Calculated properties

Task: estimate the DFT-r2SCAN result for HgMg3Te4 in Amm2 (+1% uniaxial strain along [001]).
Answer: maximum distance from Hg to its first-shell neighbors 2.854 angstrom and average Poisson strain -0.394 %

Q: What does DFT-r2SCAN give for Cd3HgO4 in Pmmm (uniaxial strain ∥ [010]: -1.5%)?
A: The maximum distance from Hg to its first-shell neighbors is 2.453 angstrom and the average Poisson strain is 0.628 %.